DFT results

A neutral Se vacancy (site 1 of 5) in In3Ga5Se5S3 (P3m1) (64-atom cell, from the pure elements) was studied in HSE06+D3(BJ) (remark: doubtful: it includes the strain energy of another functional's geometry), where its defect formation enthalpy ΔHf equals 3.58 eV. RbCdBiBr2Cl4 (C2, monoclinic) was studied in DFT-PBEsol, where its hole conductivity effective mass (directional harmonic mean) equals 3.892 m_e and its ΔE_mix vs. P312 RbCdBiBr6 and P312 RbCdBiCl6 equals -0.376 meV per atom. GaGeSe (R-3m, rhombohedral) was studied in PET-OMat-S+D3(BJ) (machine-learned potential), where its G_VRH equals 21.78 GPa, its VRH-averaged elastic modulus E equals 54.74 GPa, its elastic tensor component C11 equals 98.37 GPa, its elastic tensor component C12 equals 29.49 GPa, its elastic tensor component C13 equals 13.03 GPa and its elastic tensor component C33 equals 51.91 GPa. A neutral W-on-Mo antisite defect in TaNb2W4Mo (Pmmm, orthorhombic) (32-atom cell, from the pure elements) was studied in DFT-PBEsol, where its defect formation enthalpy ΔHf equals 0.10 eV. Cs2PoI6 (111) (Fm-3m, cubic) (13.5 Å film) was studied in LAK, where its valence band maximum below the vacuum level equals 6.11 eV. Within HSE12s, PdNi5 (10-10) (P-62m, hexagonal) (15.1 Å film) (remark: doubtful: it includes the strain energy of another functional's geometry) is found to have an E_surf of 0.99 J/m^2. H4MnPO5F (P-1, triclinic) was studied in DFT (r2SCAN), where its maximum atom-resolved spin moment equals 4.428 Bohr magnetons. Within DFT (r2SCAN), La8N2P4BiSb (Amm2, orthorhombic) (remark: doubtful: it includes the strain energy of another functional's geometry) is found to have a ΔE_mix vs. Cmcm La4NP2Bi and Cmcm La4NP2Sb of -0.174 meV per atom. Within DFT (r2SCAN), a Ti-for-Fe substitution in Ac2FeN3 (Immm, orthorhombic) (1 in 6) is found to have a length of lattice vector a of 3.844 Å, a cell length b of 3.942 Å, a c-axis length of 13.14 Å, a ⟨d⟩ from the doped site to its 4 NNs of 2.039 Å and a relative variation of the volume per atom of 0.991 %. antifluorite K2Po (111) (19.1 Å film) was studied in HSE12, where its CBM depth below vacuum equals 1.55 eV. ordered Ca3Ga0.5Al0.5 (100) (I4/mmm, tetragonal) (13.1 Å film) was studied in hybrid DFT (HSE06), where its electron work function equals 3.01 eV. Zn2InSiAs4 (Fmm2) was studied in hybrid DFT (HSE06), where its calculated band gap Eg equals 0.00 eV. Within DFT (r2SCAN), an In-for-Pd substitution (next to 2 Ga, 8 Pd and 2 Zr) in ZrPd6Ga (P4/mmm, tetragonal) (1 in 24) is found to have a near-Fermi-level density of states (DOS, window half-width ≈ 0.4 eV) of 0.189 states/eV per atom. A neutral Ga-on-Si antisite defect in Ba2Ga3Si (Fmmm, orthorhombic) (24-atom cell, from the pure elements) was studied in r2SCAN+D4+SOC, where its defect formation enthalpy ΔHf equals 0.12 eV. Within DFT (LDA), an As-for-Si substitution (next to 2 C) in Si4C (I41/amd, tetragonal) (1 in 40) (remark: doubtful: it includes the strain energy of another functional's geometry) is found to have a substitutional energy of 0.75 eV. Within SOGGA, PtNi3 (100) (I4/mmm, tetragonal) (9.0 Å film) is found to have an electron work function of 5.10 eV. Pt3Cu8 (C2/m, monoclinic) was studied in DFT (r2SCAN), where its near-Fermi-level density of states (DOS, window half-width ≈ 0.4 eV) equals 0.341 states/eV per atom. Within rev-vdW-DF2, a two-dimensional (2D) nanosheet of Bi2S2Te (R3m, rhombohedral) (2 layers) is found to have a calculated lowest direct bandgap of 0.439 eV. Within SCAN+rVV10, Pb2CdS3 (100) (Imm2, orthorhombic) (10.6 Å film) (remark: doubtful: it includes the strain energy of another functional's geometry) is found to have an E_surf of 0.60 J/m^2. The (11-20) surface of Ta3W2Mo (P3m1) (6.8 Å film) was studied in DFT-PBEsol, where its calculated band gap Eg equals 0.00 eV. Within SevenNet-0 (machine-learned potential), YZn2Ga2 (I4/mmm) is found to have an average volume per atom of 18.7 Å3/atom. A (101) surface slab of Sc5Pd4Al (about 10 Å thick ({510} on the underlying cubic axes), with Ni for the outermost Pd) was studied in DFT-PBEsol, where its average nearest-neighbor distance equals 2.708 Å, its z_max − z_min of the atomic positions equals 9.066 Å and its distance from a substituent to the closest unsubstituted atom of the slab equals 2.501 Å. CaCoNi2Ga4 (R-3m, rhombohedral) was studied in DFT (r2SCAN), where its length of lattice vector a equals 4.004 Å, its c-axis length equals 26.96 Å, its density equals 6.594 g/cc, its average nearest-neighbor distance equals 2.521 Å and its smallest interatomic separation equals 2.420 Å. Within DFT (r2SCAN), Sn substituting for Al in ScCu4Al (F-43m) (1 in 4) is found to have a length of lattice vector a of 6.926 Å, a ⟨d⟩ from the doped site to its 16 NNs of 2.943 Å and a relative variation of the volume per atom of 1.445 %. I substituting for S (site 2 of 3) in Sb4S3SeTe2 (R3m) (16.7% I) was studied in MN15-L (remark: doubtful: the moment doesn't fit the electron count, so bands are partly filled on this k-mesh), where its net magnetic moment of the simulation cell (spin only) equals 0.889 Bohr magnetons and its maximum atom-resolved spin moment equals 0.109 Bohr magnetons. Lu2S2Te (010) (Immm, orthorhombic) (13.1 Å film) was studied in DFT-PBEsol, where its CBM depth below vacuum equals 3.75 eV. Within hybrid DFT (HSE06), LaZn2GaGe (010) (Imm2, orthorhombic) (6.4 Å film) is found to have an electron work function of 4.03 eV. A Sn-for-Bi substitution (site 1 of 4) in Bi8Te3 (R-3m, rhombohedral) (4.17% Sn) was studied in rVV10, where its length of lattice vector a equals 4.561 Å, its c-axis length equals 66.44 Å, its ⟨d⟩ from the doped site to its 6 NNs equals 3.304 Å and its relative variation of the volume per atom equals -0.971 %. Within DFT-PBEsol, the (010) surface of Rb5ClI4 (Immm) (10.8 Å film) is found to have a valence band maximum below the vacuum level of 5.51 eV. KHBr2 (100) (I4/mcm, tetragonal) (10.9 Å film) was studied in DFT (r2SCAN), where its calculated band gap Eg equals 5.34 eV. Within DFT (r2SCAN), CaLa13Zr2 (Amm2, orthorhombic) (middle pair) is found to have a near-Fermi-level density of states (DOS, window half-width ≈ 0.4 eV) of 1.460 states/eV per atom. IrBi2 (110) (C2/m, monoclinic) (7.8 Å film) was studied in hybrid DFT (HSE06) (remark: doubtful: it includes the strain energy of another functional's geometry), where its E_surf equals 0.89 J/m^2.